Simulation summary

At the DFT-r2SCAN level, monoclinic CoNi₅ (No. 12) shows an average QTAIM charge of Co of 0.18 e and an average QTAIM charge of Ni of -0.04 e.
According to DFT-r2SCAN, Ni2IrZn8 (Cmmm) has an average QTAIM charge of Ni of -0.42 e, an average QTAIM charge of Ir of -1.22 e and an average QTAIM charge of Zn of 0.26 e.